DFT results

- gaseous TiF4(PH3), name: tetrafluoro(phosphine)titanium: ωB97X-D3(BJ) shortest Ti-F distance (center to ligand) 1.753 Å, longest Ti-F distance (center to ligand) 1.764 Å, Ti-P distance 2.809 Å, smallest F-Ti-F angle 100 degrees, largest F-Ti-F angle 117 degrees, smallest F-Ti-P angle 80 degrees
- gaseous TiF4(OH2)⁻, doublet, in loosely held pieces, anion of: aquatetrafluorotitanium: ωB97X-D3(BJ) shortest Ti-F distance 1.854 Å, Ti-O distance 3.728 Å